Calculated properties

Q: What does DFT-PBEsol give for the L21 FeCo2Si(110) surface (5.9 Å film)?
A: The surface energy per unit area is 2.25 J m-2.

Q: What does DFT-PBE give for the monoclinic TiIrSi2(010) surface in P2_1/m (8.0 Å film) (remark: doubtful: it includes the strain energy of another functional's geometry)?
A: The surface energy per unit area is 1.26 J m-2.

Task: estimate the DFT-PBE result for the (11-20) surface of 4H-ZnS in P63mc (9.5 Å film) (remark: doubtful: it includes the strain energy of another functional's geometry).
Answer: surface energy per unit area 0.47 J m-2

Task: estimate the SevenNet-l3i5 (machine-learned potential) result for the tetragonal KNi2Se2(100) surface in I4/mmm (7.8 Å film).
Answer: surface energy per unit area 0.25 J m-2

Task: estimate the DFT (r2SCAN) result for the tetragonal NaGa4(100) surface in I4/mmm (4.2 Å film).
Answer: surface energy per unit area 0.65 J m-2

Q: What does PET-OMat-S (machine-learned potential) give for the tetragonal ordered Hf0.2Zr0.8N(001) surface in I4/m (6.8 Å film)?
A: The surface energy per unit area is 1.15 J m-2.

Task: estimate the DFT-PBEsol result for the monoclinic Cu4Al3(100) surface in C2/m (12.7 Å film).
Answer: surface energy per unit area 1.53 J m-2

Task: estimate the PBE+rVV10L result for the cubic Li2AuGa(110) surface in F-43m (4.4 Å film) (remark: doubtful: it includes the strain energy of another functional's geometry).
Answer: surface energy per unit area 0.87 J m-2

Task: estimate the PET-OMAD-S (machine-learned potential) result for the tetragonal Be2Cd3S4Te(100) surface in I-4m2 (5.8 Å film).
Answer: surface energy per unit area 0.40 J m-2

Task: estimate the SevenNet-0 (machine-learned potential) result for the (001) surface of rutile ZnF2 in P42/mnm (4.7 Å film).
Answer: surface energy per unit area 0.69 J m-2

Task: estimate the DFT-PBEsol result for the Pt(111) surface (11.4 Å film).
Answer: surface energy per unit area 1.90 J m-2
When Pt (Fm-3m) is measured, the mean surface energy is 2.28 J/m² (at the melting point).

Task: estimate the DFT-PBE result for the tetragonal Sc2BiO4Br(101) surface in P4/mmm (7.2 Å film).
Answer: surface energy per unit area 0.49 J m-2

Q: What does MACE-MPA-0 (machine-learned potential) give for the (100) surface of CoAl in Pmmn (5.4 Å film)?
A: The surface energy per unit area is 1.78 J m-2.

Q: What does PET-OMAD-S (machine-learned potential) give for the (100) surface of Cd3SSeTe in Imm2 (8.9 Å film)?
A: The surface energy per unit area is 0.30 J m-2.

Q: What does PET-OMat-S (machine-learned potential) give for the orthorhombic PtPdSi2(100) surface in Pmn2_1 (3.5 Å film)?
A: The surface energy per unit area is 1.09 J m-2.

Task: estimate the optB88-vdW result for the orthorhombic MoFeP(010) surface in Pnma (7.3 Å film) (remark: doubtful: it includes the strain energy of another functional's geometry).
Answer: surface energy per unit area 2.99 J m-2

Task: estimate the PET-OMAD-S (machine-learned potential) result for the tetragonal Cu2ZnPbS4(100) surface in I-4 (5.5 Å film).
Answer: surface energy per unit area 0.45 J m-2

Q: What does MACE-MPA-0 (machine-learned potential) give for the (11-20) surface of PdPtSbBi in P3m1 (8.4 Å film)?
A: The surface energy per unit area is 0.61 J m-2.

Q: What does PET-MAD-S 1.6 (machine-learned potential) give for the rhombohedral NbSiC2(11-20) surface in R3m (9.6 Å film)?
A: The surface energy per unit area is 2.03 J m-2.

Q: What does PW91 give for the hexagonal Sr3CrN3(0001) surface in P6_3/m (13.1 Å film) (remark: doubtful: it includes the strain energy of another functional's geometry)?
A: The surface energy per unit area is 0.63 J m-2.

Task: estimate the DFT-PBE result for the monoclinic CoGe(100) surface (17.4 Å film).
Answer: surface energy per unit area 1.68 J m-2

Q: What does DFT-PBE give for the orthorhombic ordered Sn0.5Ge0.5O2(100) surface in Pmn2_1 (6.2 Å film)?
A: The surface energy per unit area is 1.09 J m-2.

Task: estimate the DFT-PBE result for the rhombohedral TiHfCN(11-20) surface in R3m (6.3 Å film) (remark: doubtful: it includes the strain energy of another functional's geometry).
Answer: surface energy per unit area 3.12 J m-2

Q: What does MACE-MPA-0 (machine-learned potential) give for the rhombohedral LiInO2(11-20) surface in R-3m (9.5 Å film)?
A: The surface energy per unit area is 1.33 J m-2.

Task: estimate the MACE-MPA-0 (machine-learned potential) result for the hexagonal MoSiC2(11-20) surface in P6_3mc (6.2 Å film).
Answer: surface energy per unit area 2.10 J m-2

Q: What does DFT-PBEsol give for the tetragonal Ta2Ga3(100) surface in P4/m (22.1 Å film)?
A: The surface energy per unit area is 2.01 J m-2.

Task: estimate the DFT (r2SCAN) result for the rhombohedral Ni3S2(0001) surface (7.1 Å film).
Answer: surface energy per unit area 1.43 J m-2

Task: estimate the MACE-MPA-0 (machine-learned potential) result for the orthorhombic BiSeI(010) surface in Pnma (6.3 Å film).
Answer: surface energy per unit area 0.30 J m-2

Task: estimate the DFT (r2SCAN) result for the hexagonal ThCd3(0001) surface in P6_3/mmc (4.9 Å film).
Answer: surface energy per unit area 0.96 J m-2

Q: What does MACE-MPA-0 (machine-learned potential) give for the cubic ordered Mg0.5Cd0.5Ag(110) surface in Fm-3m (7.0 Å film)?
A: The surface energy per unit area is 0.72 J m-2.

Q: What does DFT-PBEsol give for the orthorhombic InGaAlAs3(010) surface in Imm2 (6.2 Å film)?
A: The surface energy per unit area is 0.71 J m-2.

Q: What does DFT-PBEsol give for the monoclinic NiCu(100) surface in C2/m (16.2 Å film)?
A: The surface energy per unit area is 2.00 J m-2.